[PBEsol] Sn3Co2RuSc3 (P-62m, #189): mean density of states in a window of roughly ±0.4 eV centred on EF = 0.741 states/eV per atom, spin polarization near EF = -8.12 %, maximum local spin moment = 0.326 μ_B
[r2SCAN] NbTa3Pb2Ba2O12 (I4mm, #107): mean density of states in a window of roughly ±0.4 eV centred on EF = 0.324 states/eV per atom, BaPbTa2O6–BaPbNb2O6 mixing energy (P4/mmm endmembers as reference) = -6.319 meV atom⁻¹
[mBEEF] AlCuIrHf (F-43m, #216), Zr atom occupying a Hf lattice site, 1 of 8 replaced: mean density of states in a window of roughly ±0.4 eV centred on EF = 0.539 states/eV per atom
[PBEsol] AlGaO2 (R-3m, #166): mean density of states in a window of roughly ±0.4 eV centred on EF = 0.037 states/eV per atom
[LDA (VWN)] Bi2Te3-type In2Te3 (R-3m), Ta substituting for In, 25% Ta: mean density of states in a window of roughly ±0.4 eV centred on EF = 0.544 states/eV per atom
[HISS] Hg3Y (P63/mmc, #194): mean density of states in a window of roughly ±0.4 eV centred on EF = 0.405 states/eV per atom
[r2SCAN+D3(BJ)-ATM+SOC] Ti2NbRu6Al3 (C2/m), neutral Ti-on-Ru antisite (next to 4 Al, 1 Nb and 3 Ti), 24-atom cell: mean density of states in a window of roughly ±0.4 eV centred on EF = 0.484 states/eV per atom
[MVS] Si4C3Sn (R3m, #160), neutral Sn-site vacancy, 32 atoms per supercell: mean density of states in a window of roughly ±0.4 eV centred on EF = 0.174 states/eV per atom
[MS1] NbCa6O8 (I4/mmm, #139), neutral C interstitial, 30 atoms per supercell: mean density of states in a window of roughly ±0.4 eV centred on EF = 0.002 states/eV per atom
[HISS] Sn2Mg6Sr (P4/mmm, #123) (remark: doubtful): mean density of states in a window of roughly ±0.4 eV centred on EF = 0.286 states/eV per atom
[vdW-DF3-opt1] Pt5Ta4 (I4/mmm, #139): mean density of states in a window of roughly ±0.4 eV centred on EF = 0.886 states/eV per atom
[WC] Sr2Ag4SbAs3 (P-4m2), neutral Sb interstitial, 30-atom cell: mean density of states in a window of roughly ±0.4 eV centred on EF = 0.237 states/eV per atom
[PBEsol] Al4Pt2WTi (Pmm2, #25), neutral Al-site vacancy (site 2 of 4), 32 atoms per supercell: mean density of states in a window of roughly ±0.4 eV centred on EF = 0.607 states/eV per atom
[HSE06] Hf4NiSn (P4/mcc): mean density of states in a window of roughly ±0.4 eV centred on EF = 0.751 states/eV per atom
[HSE06] Mg3Y3Au2Al (P-62m), neutral Mg interstitial, 27-atom cell: mean density of states in a window of roughly ±0.4 eV centred on EF = 0.407 states/eV per atom
[optB88-vdW] Y3Rh2AgIn3 (P-62m): mean density of states in a window of roughly ±0.4 eV centred on EF = 0.615 states/eV per atom